According to transition-state theory on r2SCAN+rVV10, the reaction SiH3CH3(g) → SiH2CH3* + H* (dissociative adsorption; SiH2CH3 goes to the Ge atom and H to the Si atom) at the two atoms of one dimer (bare Si and bare Ge) on H/Si(001)-(2×1), H-covered everywhere but the reaction site (2.36 nm² slab cell) (remark: this method missed its lab check on barriers) has a common logarithm of the barrier-crossing frequency per free site, in s⁻¹, from the gas at 1 Torr and 400 °C of 2.8, a common logarithm of the barrier-crossing frequency per free site, in s⁻¹, from the gas at 1 Torr and 600 °C of 2.6, a common logarithm of the barrier-crossing frequency per free site, in s⁻¹, from the gas at 1 Torr and 800 °C of 2.5, a common logarithm of the barrier-crossing frequency per free site, in s⁻¹, from the gas at 1 Torr and 1000 °C of 2.5, a log10 of the surface reaction rate constant in s⁻¹, starting from the adsorbed state, at 400 °C of 9.7 and a log10 of the surface reaction rate constant in s⁻¹, starting from the adsorbed state, at 600 °C of 10.2. At the transition-state theory on HSE06-D3(BJ)//r2SCAN+rVV10 level, the etch step (*O)2(*SiH)SiH + HCl(g) → (*O)2SiHCl + *SiH2 (HCl breaking the Si-Si dimer bond; O inserted in two of its back bonds) on Si(100)(2×1)-H, one H atop each dimer atom (lateral cell area of 1.18 nm²) (remark: r2SCAN+rVV10 missed its lab check on barriers) shows a log10 of the gas-surface reaction rate per open site in s⁻¹ at 1 Torr and 25 °C, gas phase as the initial state of -16.1, a log10 of the gas-surface reaction rate per open site in s⁻¹ at 1 Torr and 250 °C, gas phase as the initial state of -7.9, a log10 of the gas-surface reaction rate per open site in s⁻¹ at 1 Torr and 600 °C, gas phase as the initial state of -3.4 and a log10 of the surface reaction rate constant in s⁻¹ at 25 °C, from the adsorbed state of -9.5.